Calculated properties

DFT-r2SCAN predicts that tetragonal VCu3Zn2 (P4/mmm, no. 123) has a DOS(E_F) of 0.44 per eV per atom. r²SCAN+rVV10 gives triclinic C9H9CuIN3 (P-1, no. 2) an energy above the convex hull of 214 meV/atom, a cohesive energy of 4.82 eV/atom, a calculated density of 2.31 g/cc and a heat of formation with spin-orbit effects included of -0.023 eV/atom. DFT-r2SCAN gives tetragonal Y5Pd4Ag (P4/mmm, no. 123) a ΔH_f of -0.77 eV/atom. DFT-HSE06 predicts that triclinic C18H12ClN2O2Rh (P-1, no. 2) has a calculated lowest direct bandgap of 2.72 eV and a calculated E_g (with SOC) of 2.69 eV. r²SCAN+rVV10 shifted to the HSE06 gap predicts that rhombohedral TlBa3US6 (R-3c, no. 167) has a refractive index for 589 nm light polarised normal to the c axis of 2.56 and a refractive index n_c at 589 nm of 2.64. DFT-r2SCAN gives monoclinic bismuth(III) selenite (Bi2(SeO3)3) (P2_1/c, no. 14) an effective mass of holes in the [10−1] direction of 8.7 m0, a b-axis hole effective mass of 11 m0 and a hole effective mass along a direction 7° from [101] of 19 m0. DFT-r2SCAN predicts that rhombohedral Ba7Ga10 (R-3m, no. 166) has a Ba 5p orbital occupancy per atom of 5.9, a normalized first moment of the occupied Ba 5p projected density of states about E_F of -14.33 eV, a Ga 4s orbital occupancy per atom of 1.3, a normalized first moment of the occupied Ga 4s projected density of states about E_F of -5.95 eV, a Ga 4p orbital occupancy per atom of 2.6 and a normalized first moment of the occupied Ga 4p projected density of states about E_F of -2.45 eV. DFT-r2SCAN predicts that trigonal LaNb7O19 (P321, no. 150) has a density of states effective mass for electrons of 5.7 m0, a N_C (300 K) of 3.4e+20 cm^-3, a CB1–CB2 separation of 0.17 eV, a hole mass of 2.8 m0, a density of states effective mass of holes of 4.3 m0 and a N_v at 300 K of 2.2e+20 cm^-3. DFT-r2SCAN predicts that orthorhombic LiSiB6 (Cmce, no. 64) has a ⟨q_Bader⟩(Li) of 0.88 e, a ⟨q_Bader⟩(Si) of 1.98 e and a ⟨q_Bader⟩(B) of -0.48 e. DFT-r2SCAN gives Cs3ScF6 (P4/mnc) an in-plane (ab) hole effective mass of 7.2 m0 and a c-axis hole mass m_h,c of 48 m0. DFT-r2SCAN gives trigonal RbDyMo2O8 (P-3m1, no. 164) a density of states effective mass for electrons of 2.8 m0, a N_C (300 K) of 1.2e+20 cm^-3, a CB1–CB2 separation of 0.00 eV, a hole mass of 3.9 m0, a density of states effective mass of holes of 11 m0 and a N_v at 300 K of 8.6e+20 cm^-3. DFT-r2SCAN predicts that rhombohedral Y4Mg3Al (R-3m, no. 166) has an EFG V_zz (Al) of -0.13 ×10²¹ V/m², an EFG asymmetry (Al) of 0.00, an absolute value of the nuclear quadrupole coupling constant of aluminum of 0.464 MHz and a highest zero-field quadrupole resonance frequency of the Al nuclei of 0.139 MHz. DFT-r2SCAN gives tetragonal La2Rh2Ag (P4/mbm, no. 127) a DOS(E_F) of 0.60 per eV per atom. DFT-r2SCAN predicts that orthorhombic La2Au5Al3 (Ibam, no. 72) has an average volume of lanthanum atoms by Bader partitioning of 22.1 Å3, an average volume of gold atoms by Bader partitioning of 28.3 Å3 and an average volume of aluminum atoms by Bader partitioning of 8.7 Å3. r²SCAN+rVV10 gives CsRb2I2Br (I4/mmm) a ΔH_f of -1.81 eV/atom. r²SCAN+rVV10 predicts that trigonal C8HF7N2 (P3_2, no. 145) has a ΔH_f of -0.78 eV/atom.